Nb4Co3Rh (Fmm2) by mBEEF (remark: doubtful: it includes the strain energy of another functional's geometry) → excess enthalpy over a mechanical mixture of Pmma NbRh and Pmma NbCo 27.79 meV/atom